orthorhombic nickel monosilicide (001) on hexagonal tungsten disulfide (0001) by r2SCAN+rVV10 (remark: this method failed a lab check: work of separation) -> work of interfacial separation 0.461 J m⁻²